Task: estimate the r²SCAN with HSE06 band edges result for interstitial O in huntite (CaMg₃C₄O₁₂) (remark: further charges may be stable).
Answer: emission bandwidth at 300 K for electron capture by a center of charge -1 1.05 eV